First-principles data

When an isolated pair of neutral Ar and Cs atoms (lowest electronic state found, classical scattering by the repulsive part of the potential, by centre-of-mass energy) is calculated with scalar-relativistic PBE0 (remark: not checked against measurements), the momentum-transfer cross section (at 100 eV) is 5.27 Å², the momentum-transfer cross section (at 300 eV) is 3.01 Å², the momentum-transfer cross section (at 1000 eV) is 1.45 Å² and the momentum-transfer cross section (at 3000 eV) is 0.701 Å². When a pair of neutral Ru and Au atoms in vacuum (energies in the center-of-mass system, classical scattering by the repulsive branch of the lowest state identified) is calculated with scalar-relativistic ωB97M-V (remark: not checked against measurements), the momentum-transfer cross section (at 100 eV) is 5.21 Å², the momentum-transfer cross section (at 300 eV) is 3.44 Å², the momentum-transfer cross section (at 1000 eV) is 2.04 Å² and the momentum-transfer cross section (at 3000 eV) is 1.16 Å². When a pair of neutral Sb and Hf atoms in vacuum (energies in the center-of-mass system, classical scattering by the repulsive branch of the lowest state identified) is calculated with scalar-relativistic CCSD(T) (remark: not checked against measurements), the momentum-transfer cross section (at 100 eV) is 5.65 Å². We ran scalar-relativistic r2SCAN on a pair of neutral Al and Tl atoms in vacuum (energies in the center-of-mass system, classical scattering by the repulsive branch of the lowest state identified) (remark: not checked against measurements) and found that its momentum-transfer cross section (at 100 eV) is 4.13 Å², its momentum-transfer cross section (at 300 eV) is 2.55 Å², its momentum-transfer cross section (at 1000 eV) is 1.32 Å² and its momentum-transfer cross section (at 3000 eV) is 0.659 Å². When an isolated pair of neutral Na and Xe atoms (lowest electronic state found, classical scattering by the repulsive part of the potential, by centre-of-mass energy) is calculated with scalar-relativistic ωB97M-V (remark: not checked against measurements), the momentum-transfer cross section (at 100 eV) is 3.92 Å², the momentum-transfer cross section (at 300 eV) is 2.27 Å² and the momentum-transfer cross section (at 1000 eV) is 1.13 Å². When a pair of neutral Mn and Zr atoms in vacuum (energies in the center-of-mass system, classical scattering by the repulsive branch of the lowest state identified) is calculated with scalar-relativistic CCSD(T) (remark: not checked against measurements; less sure, as one determinant describes the pair poorly), the momentum-transfer cross section (at 100 eV) is 3.55 Å², the momentum-transfer cross section (at 300 eV) is 2.33 Å², the momentum-transfer cross section (at 1000 eV) is 1.34 Å² and the momentum-transfer cross section (at 3000 eV) is 0.686 Å². When a pair of neutral Rb and Cd atoms in vacuum (energies in the center-of-mass system, classical scattering by the repulsive branch of the lowest state identified) is calculated with scalar-relativistic PBE0 (remark: not checked against measurements), the momentum-transfer cross section (at 100 eV) is 5.02 Å², the momentum-transfer cross section (at 300 eV) is 3.13 Å², the momentum-transfer cross section (at 1000 eV) is 1.77 Å² and the momentum-transfer cross section (at 3000 eV) is 0.924 Å². When a pair of neutral Al and Ba atoms in vacuum (energies in the center-of-mass system, classical scattering by the repulsive branch of the lowest state identified) is calculated with scalar-relativistic Hartree-Fock (remark: not checked against measurements), the momentum-transfer cross section (at 100 eV) is 4.71 Å², the momentum-transfer cross section (at 300 eV) is 2.56 Å², the momentum-transfer cross section (at 1000 eV) is 1.25 Å² and the momentum-transfer cross section (at 3000 eV) is 0.588 Å². When a pair of neutral Tc and Os atoms in vacuum (energies in the center-of-mass system, classical scattering by the repulsive branch of the lowest state identified) is calculated with scalar-relativistic ωB97M-V (remark: not checked against measurements), the momentum-transfer cross section (at 100 eV) is 4.73 Å², the momentum-transfer cross section (at 300 eV) is 3.26 Å², the momentum-transfer cross section (at 1000 eV) is 1.96 Å² and the momentum-transfer cross section (at 3000 eV) is 1.11 Å². We ran scalar-relativistic MP2 on an isolated pair of neutral Sr and Hg atoms (lowest electronic state found, classical scattering by the repulsive part of the potential, by centre-of-mass energy) (remark: not checked against measurements) and found that its momentum-transfer cross section (at 100 eV) is 5.44 Å², its momentum-transfer cross section (at 300 eV) is 3.46 Å², its momentum-transfer cross section (at 1000 eV) is 1.99 Å² and its momentum-transfer cross section (at 3000 eV) is 1.09 Å². We ran scalar-relativistic CCSD(T) on a pair of neutral O and In atoms in vacuum (energies in the center-of-mass system, classical scattering by the repulsive branch of the lowest state identified) (remark: not checked against measurements) and found that its momentum-transfer cross section (at 100 eV) is 2.99 Å², its momentum-transfer cross section (at 300 eV) is 1.75 Å², its momentum-transfer cross section (at 1000 eV) is 0.874 Å² and its momentum-transfer cross section (at 3000 eV) is 0.399 Å². We ran scalar-relativistic ωB97M-V on a pair of neutral P and Zn atoms in vacuum (energies in the center-of-mass system, classical scattering by the repulsive branch of the lowest state identified) (remark: not checked against measurements) and found that its momentum-transfer cross section (at 100 eV) is 3.03 Å², its momentum-transfer cross section (at 300 eV) is 1.79 Å², its momentum-transfer cross section (at 1000 eV) is 0.932 Å² and its momentum-transfer cross section (at 3000 eV) is 0.435 Å². We ran scalar-relativistic LDA on a pair of neutral Ta and Pt atoms in vacuum (energies in the center-of-mass system, classical scattering by the repulsive branch of the lowest state identified) (remark: not checked against measurements) and found that its momentum-transfer cross section (at 100 eV) is 5.14 Å², its momentum-transfer cross section (at 300 eV) is 3.55 Å², its momentum-transfer cross section (at 1000 eV) is 2.17 Å² and its momentum-transfer cross section (at 3000 eV) is 1.29 Å². When a pair of neutral Cl and Y atoms in vacuum (energies in the center-of-mass system, classical scattering by the repulsive branch of the lowest state identified) is calculated with scalar-relativistic CCSD(T) (remark: not checked against measurements; less sure, as one determinant describes the pair poorly), the momentum-transfer cross section (at 100 eV) is 4.20 Å², the momentum-transfer cross section (at 300 eV) is 2.48 Å², the momentum-transfer cross section (at 1000 eV) is 1.19 Å² and the momentum-transfer cross section (at 3000 eV) is 0.569 Å². When an isolated pair of neutral B and Sn atoms (lowest electronic state found, classical scattering by the repulsive part of the potential, by centre-of-mass energy) is calculated with scalar-relativistic CCSD(T) (remark: not checked against measurements), the momentum-transfer cross section (at 100 eV) is 2.63 Å², the momentum-transfer cross section (at 300 eV) is 1.47 Å², the momentum-transfer cross section (at 1000 eV) is 0.684 Å² and the momentum-transfer cross section (at 3000 eV) is 0.289 Å². We ran scalar-relativistic CCSD(T) on an isolated pair of neutral Co and Br atoms (lowest electronic state found, classical scattering by the repulsive part of the potential, by centre-of-mass energy) (remark: not checked against measurements) and found that its momentum-transfer cross section (at 100 eV) is 3.68 Å², its momentum-transfer cross section (at 300 eV) is 2.33 Å² and its momentum-transfer cross section (at 1000 eV) is 1.28 Å².